Ta(NH)Cl2 on N-terminated ε-TaN(10-11) by rev-vdW-DF2 (remark: some starts fell apart, so it may be short-lived) -> minimum bond length from adsorbed-species tantalum to surface nitrogen 2.11 Å, shortest Ta(adsorbate)–Ta(surface) bond length 2.75 Å, minimum bond length from adsorbed-species chlorine to surface tantalum 2.56 Å, minimum bond length from adsorbed-species nitrogen to surface tantalum 2.18 Å, longest Ta–Cl bond in the adsorbed species 2.44 Å, Ta–N bond distance in the adsorbate 2.03 Å